DFT results

formula	theory	remark	result
cleavage of hydrogen from surface-bound CH3OH, with CH2OH and H both staying adsorbed, on Al3Ti(110) terminated by aluminum	harmonic transition-state theory on optB88-vdW//rev-vdW-DF2	the same calculation in rev-vdW-DF2 missed its lab check on barriers	log10 of the forward rate constant in s⁻¹ at 200 °C -4.6; log10 of the forward rate constant in s⁻¹ at 300 °C -1.6; log10 of the forward rate constant in s⁻¹ at 400 °C 0.4; log10 γ at 300 °C, γ = reaction probability per gas-surface collision -11.8
Ti(HCl)(NH)Cl* → Ti(NH)Cl* + HCl* on N/Ti-terminated TiN(100)	harmonic transition-state theory on optB88-vdW//rev-vdW-DF2	the same calculation in rev-vdW-DF2 missed its lab check on barriers; freeing the products takes more than this barrier; a reactant or product has no intact minimum	log10 of the forward rate constant in s⁻¹ at 200 °C 12.2; log10 of the forward rate constant in s⁻¹ at 300 °C 12.2; log10 of the forward rate constant in s⁻¹ at 400 °C 12.3
CH3CH2CH3* → CH3CH2CH2* + H* on the Si-terminated C54-TiSi2(111) surface	harmonic transition-state theory on rev-vdW-DF2	this method missed its lab check on barriers	log10 of the forward rate constant in s⁻¹ at 200 °C -2.2; log10 of the forward rate constant in s⁻¹ at 300 °C 0.2; log10 of the forward rate constant in s⁻¹ at 400 °C 1.9; log10 k_b (s⁻¹ per site, unit coverages) at 300 °C 1.9; log10 γ at 300 °C, γ = reaction probability per gas-surface collision -12.4
reaction Al(EtCp)Cl* → AlCl* + (EtCp)* on Al/Ir-terminated IrAl(110)	harmonic transition-state theory on r2SCAN+rVV10//rev-vdW-DF2	the same calculation in rev-vdW-DF2 missed its lab check on barriers	log10 of the forward rate constant in s⁻¹ at 200 °C 9.2; log10 of the forward rate constant in s⁻¹ at 300 °C 9.9; log10 of the forward rate constant in s⁻¹ at 400 °C 10.4; log10 k_b (s⁻¹ per site, unit coverages) at 300 °C 10.9
reaction Ta((CH3)3CN)(N(CH3)2)(NH2)* → Ta((CH3)3CN)(N(CH3)2)(NH)* + H* on N-terminated ε-TaN(10-11)	harmonic transition-state theory on r2SCAN+rVV10//rev-vdW-DF2	the same calculation in rev-vdW-DF2 missed its lab check on barriers	log10 of the forward rate constant in s⁻¹ at 200 °C 4.7; log10 of the forward rate constant in s⁻¹ at 300 °C 6.2; log10 of the forward rate constant in s⁻¹ at 400 °C 7.3; log10 k_b (s⁻¹ per site, unit coverages) at 300 °C -4.5
the reaction CH3C(C)(CH3)NH2* → CH3C(CH3)NH2* + C* on Rh(111)	harmonic transition-state theory on optB88-vdW//rev-vdW-DF2	the same calculation in rev-vdW-DF2 missed its lab check on barriers; the barrier may be too low, as DFT didn't follow the whole path	log10 of the forward rate constant in s⁻¹ at 200 °C 3.3; log10 of the forward rate constant in s⁻¹ at 300 °C 5.2; log10 of the forward rate constant in s⁻¹ at 400 °C 6.6; log10 k_b (s⁻¹ per site, unit coverages) at 300 °C 7.3
dissociation of adsorbed BHCl into adsorbed BCl and H on Cu(111)	harmonic transition-state theory on r2SCAN+rVV10//rev-vdW-DF2	the same calculation in rev-vdW-DF2 missed its lab check on barriers	log10 of the forward rate constant in s⁻¹ at 200 °C 10.1; log10 of the forward rate constant in s⁻¹ at 300 °C 10.6; log10 of the forward rate constant in s⁻¹ at 400 °C 11.0; log10 k_b (s⁻¹ per site, unit coverages) at 300 °C 9.6
SiF3CH3* → CH3* + SiF3* on Ni/Si-terminated NiSi(111)	harmonic transition-state theory on optB88-vdW//rev-vdW-DF2	the same calculation in rev-vdW-DF2 missed its lab check on barriers	log10 of the forward rate constant in s⁻¹ at 200 °C -5.8; log10 of the forward rate constant in s⁻¹ at 300 °C -2.8; log10 of the forward rate constant in s⁻¹ at 400 °C -0.6; log10 k_b (s⁻¹ per site, unit coverages) at 300 °C -10.5; log10 γ at 300 °C, γ = reaction probability per gas-surface collision -15.0